HISS run on gallium dangling bond bonded to three N with Si substituted for the gallium atom, near the interface of Si3N4 on the polar faces of GaN, 0.6 Å deep in GaN, interface 1, Ga-face (0001) GaN/Si3N4 (remark: one site in one model; a hybrid's energy for a metal is a doubtful reference; not checked against measurements) finished: passivation reaction energy (negative if exothermic) exchanging atoms with Si and α-Ga (Fermi level at mid-gap of GaN) = -0.08 eV